Simulation summary

With ωB97M-V//PBE0-D3(BJ), we obtain for the gas-phase reaction TiH(OEt)3 → Ti(OEt)2 + EtOH (remark: not checked against measurements; unsure, as CCSD(T) disagrees) a heat of reaction at 298 K (ΔH, negative if exothermic) of 261.1 kJ mol⁻¹, a G(products) − G(reactants) at 298 K and 1 bar of 207 kJ mol⁻¹, a G(products) − G(reactants) at 500 K and 1 bar of 167 kJ mol⁻¹ and a G(products) − G(reactants) at 700 K and 1 bar of 128 kJ mol⁻¹. With r2SCAN+rVV10, we obtain for Bi(OtBu)3 adsorbed on α-cristobalite SiO2(101) with 4.9 single silanols per nm² (intact molecule, surface coverage 0.61 nm^-2) a closest H···O hydrogen-bonding contact, surface O-H as donor of 1.63 angstrom, a largest adsorption-induced change in Bi-O bond length of 0.074 angstrom and a largest adsorption-induced change in C-O bond length of 0.022 angstrom. Calculations on the aqueous cleavage of the Zn-O bond of Zn(OH)(H2O)2-OIn(OH)2(H2O) (a cluster model of an oxide of In, Ga, Zn or Sn, such as IGZO or ITO) by water (microsolvated by 3 additional waters, hydrolysis in pure water) with ωB97M-V/SMD//B3LYP-D4 (remark: this method missed its lab check; the metal has fewer neighbors than in many solids, so may react far more easily than its film; the metal may hold too few waters; ωB97M-V's barriers on metals are below measured ones; forms with a further bridge, which can be much lower, were left out) yield a gas-phase electronic contribution to the activation free energy at 25 °C of 94.3 kJ mol⁻¹, a continuum solvation contribution to ΔG‡ at 25 °C of -60.9 kJ mol⁻¹, a zero-point energy contribution to the Gibbs free energy of activation at 25 °C of -0.1 kJ mol⁻¹, a thermal correction to ΔH‡ at 25 °C (ZPE not included) of -0.3 kJ mol⁻¹ and an activation entropy term −TΔS‡ at 25 °C of 0.7 kJ mol⁻¹. Calculations on the 8-cation-layer free-standing (-201) slab of C2/m θ-Al2O3 (indices in the a, b, c = 11.8, 2.9, 5.6 Å setting, adsorbate-free) with one-shot HSE06 on r2SCAN+rVV10 orbitals and geometries (remark: not checked against measurements; the k-mesh can miss a band edge) yield an E_vac − E_VBM averaged over both surfaces of 8.82 eV, an electron affinity referenced to the mean vacuum level of the two surfaces of 2.67 eV and a theoretical band-gap energy (counting any surface states) of 6.2 eV. With ωB97M-V//r2SCAN+rVV10, we obtain for the reaction Hf* + 4 F* + SiI4(g) → Hf vacancy + HfF3I(g) + SiFI3(g) at a top Hf atom (originally bonded to 6 F) on non-crystalline HfF4 (1.39 nm² surface cell) (remark: r2SCAN+rVV10 missed its lab check on which materials etch; one site of one small amorphous model) a total reaction energy per atom removed of 2.80 eV. Calculations on an In atom (bonded to 5 O; to 6 O without the defect; 2.58 Å from the defect) at interstitial H (charge -1; as a hydroxyl; nearest metals Zn at 2.3 Å, In at 2.6 Å, Zn at 2.9 Å, In at 2.9 Å and Ga at 2.9 Å) in amorphous InGaZnO4 with a low mass density of 5.53 g cm⁻³ with HSE06 on r2SCAN geometries (remark: such values missed their lab check, which had only other elements; a learned potential made the glass; metals trap two of the electrons, and in HSE06 such forms are almost never as stable as charge +1) yield a nuclear quadrupole interaction constant C_Q(¹¹⁵In) of 146 MHz. Calculations on an F atom (bonded to C; F-C 1.35 Å; one of 2 alike) of intact adsorbed hexafluorobutadiene on bare Cu(111) (coverage 1.14 per nm²) with PBEsol ΔSCF on r2SCAN+rVV10 geometries (remark: its lab check passed, but had no case like this) yield a F 1s binding energy (referenced to the Fermi level, calibrated to one measured line) of 686.61 eV. Calculations on the O⁻ + WO(NH2)⁺ ion-pair channel of gas-phase WO2(NH2) under electron impact with B2GP-PLYP-D3(BJ)//ωB97X-D3(BJ) (remark: not checked against measurements; a ground state's spin is unsure) yield an E_th (thermochemical, 0 K) of 13.84 eV. Calculations on a vacancy of Si in beta-Si3N4 in P63/m (in its lowest form at each charge) with HSE06 (remark: not checked against measurements) yield a lowest eigenvalue of the elastic dipole tensor in charge state -2, with the Fermi level at the VBM (positive for lattice expansion) of -10.4 eV, an intermediate principal component of the defect elastic dipole in charge state -2, Fermi energy at the valence-band maximum, positive for a defect that expands the host of 0.5 eV and a largest eigenvalue of the defect force-dipole tensor at charge -2, with the Fermi level at the valence band edge (positive when the defect expands the lattice) of 4.7 eV. Calculations on the reaction GeH3Cl(g) → GeH3* + Cl* (dissociative adsorption) at the two atoms of one dimer (bare Si and bare Si) on (2×1)-reconstructed Si(001) slab with the remaining surface sites capped by Cl atoms (2.36 nm² supercell) with transition-state theory on RPBE//r2SCAN+rVV10 (remark: r2SCAN+rVV10 missed its lab check on barriers) yield a log10 of the reaction rate per free site (s⁻¹) from the gas phase at 1 Torr and 1000 °C of 1.7. Calculations on Sc/Nb co-doped tetragonal HfO2 (P42/nmc) with 12.5% Sc and 12.5% Nb on the cation sites (stress-free, Hf24Sc4Nb4O64 SQS supercell, one configuration) with LDA (remark: not checked against measurements) yield a smallest pseudocubic lattice constant of 4.994 angstrom, a length of the middle pseudocubic axis of 5.002 angstrom and a max(a_pc, b_pc, c_pc) of 5.106 angstrom. Calculations on the gas-phase dissociative ionization e⁻ + ZrCl3(OiPr) → ZrCl3⁺ + OiPr + 2 e⁻ with r2SCAN-D4//ωB97X-D3(BJ) (remark: not checked against measurements) yield an E_th (thermochemical, 0 K) of 12.72 eV.